First-principles data

a perfect crystal of fcc Cu, pulled normal to (410) at 0 K with the lateral lattice held and no shear, in its smallest cell, which allows no slip, tension positive / RPBE / axial stress at an applied strain of 0% -0.1 GPa / axial stress at an applied strain of 3% 4.2 GPa / axial stress at an applied strain of 6% 7.8 GPa / axial stress at an applied strain of 9% 10.8 GPa / axial stress at an applied strain of 12% 13.2 GPa / axial stress at an applied strain of 15% 15.0 GPa